First-principles data

With PET-OMat-S (machine-learned potential), we obtain for rock salt LaS (under biaxial strain of +2% in the (001) plane, other dimensions fixed) (remark: without LO-TO splitting) a maximum zone-center phonon frequency (no LO-TO splitting) of 249 cm-1.